First-principles data

We ran DFT-PBEsol on Cs₂SeCl₄Br₂ [I4/mmm, #139] and found that its bulk modulus K is 11 GPa. We ran DFT-r2SCAN on Al₂B₃N₅ [Imm2, #44] and found that its bulk modulus K is 293 GPa. We ran DFT-PBEsol on PdCoSi₄ [R3̄m, #166] and found that its bulk modulus K is 165 GPa. When CdHgZn2Se4 [R3m] is calculated with DFT-PBEsol, the bulk modulus K is 56 GPa.